DFT results

According to DFT (r2SCAN), FeK2O3 (space group Cmcm, #63) (remark: the magnetic order is undecided) has a maximum on-site magnetic moment of 2.88 μB, a saturation magnetization of 0.00 T and an energy of the lowest non-ferromagnetic order relative to the ferromagnetic state of -1 meV per magnetic atom.
According to hybrid DFT (HSE06), LaO6Ra2Re (space group Ima2, #46) (remark: the magnetic order is undecided) has a maximum on-site magnetic moment of 0.44 μB and a saturation magnetization of 0.00 T.
At the DFT (PBE) level, rock salt MnSe shows a maximum on-site magnetic moment of 4.16 μB, a saturation magnetization of 0.00 T and an energy of the lowest non-ferromagnetic order relative to the ferromagnetic state of -125 meV per magnetic atom.
According to r2SCAN+U, AgCrF6K (space group P2/m, #10) has a maximum on-site magnetic moment of 2.37 μB, a saturation magnetization of 0.00 T and an energy of the lowest non-ferromagnetic order relative to the ferromagnetic state of -34 meV per magnetic atom.